First-principles data

Within DFT (LDA), GeBi2Sb2Te7 (P-3m1) (-1.5% uniaxial strain along [11-20]) is found to have a volume per atom of 30.9 A^3/atom.
Within optPBE-vdW, bismuth (Pnma) (at 6 GPa) is found to have a computed E$_g$ of 0.00 eV. Experiment gives Bi (phase not stated) a band gap of 0.8 eV (monolayer, planar honeycomb bonded to SiC(0001), topologically nontrivial gap).
Within rVV10, C$_{20}$F$_{18}$N$_4$ (P$\bar{1}$) is found to have a computed lowest direct band-gap energy E$_{dir}$ of 1.804 eV.
Within SevenNet-l3i5 (machine-learned potential), tellurium trioxide (R$\bar{3}$c) (sheared by +4.5% between the [1$\bar{1}$00] and [11$\bar{2}$0] axes) is found to have an E$_{strained}$ − E$_{unstrained}$ of 7.558 meV per atom and a shear stress of 4.430 GPa.
Ba2MgS2Br2 (I4/mmm) was studied in SevenNet-0 (machine-learned potential), where its volume per atom equals 30.6 A^3/atom.
Within DFT (LDA), tetragonal AgLa$_3$N$_3$ (P4/mmm, tetragonal) is found to have a mean density of states in a window of roughly ±0.2 eV centred on E$_F$ of 0.327 states/eV per atom.
Cu$_4$CdSnS$_6$ (P2/m) was studied in DFT (PBEsol), where its density equals 5.665 g/cm3, its ⟨d$_{NN}$⟩ equals 2.407 Å, its a equals 6.650 Å, its b lattice parameter equals 3.456 Å, its c-axis lattice parameter equals 8.692 Å and its β (conventional cell) equals 96.11 deg.
Within hybrid DFT (HSE06), Ti$_3$Mo$_4$ (I4/mmm) (at 10 GPa) is found to have a mean density of states in a window of roughly ±0.2 eV centred on E$_F$ of 0.743 states/eV per atom.
MgVO$_2$ (C2/m) was studied in MS-PBEl, where its m$_e$* equals 0.39 m0.
Hf$_5$Mn$_4$Cu (P4/mmm) (uniaxial [110] strain of +2.4%) was studied in PBEsol+DMFT, where its computed E$_g$ equals 0.00 eV.
Within DFT (r2SCAN), C$_{26}$H$_{18}$N$_4$Ni (Cmc2$_1$) (remark: doubtful) is found to have a hole effective mass (harmonic mean over directions) of 4.318 m0.
A freestanding sheet of neptunium triiodide was studied in EV93 (remark: doubtful), where its m$_e$* equals 2.17 m0.
Within vdW-DF3-opt2, TaAgCu (P4/nmm) is found to have a mean density of states in a window of roughly ±0.2 eV centred on E$_F$ of 0.410 states/eV per atom.
Within r2SCAN+D3(BJ), C$_6$H$_{12}$N$_2$S$_4$ (P$\bar{1}$) (at 2 GPa) (remark: doubtful) is found to have a hole effective mass (harmonic mean over directions) of 1.740 m0.
Within DFT (PBEsol), LiCrSe$_2$ (R$\bar{3}$m) is found to have a frequency of the lowest Γ-point optical mode (negative values denote imaginary frequencies) of 145.6 cm⁻¹.
Au$_8$Ge (I4/mmm) was studied in WC (remark: doubtful: it includes the strain energy of another functional's geometry), where its ΔH$_f$ equals 0.03 eV per atom.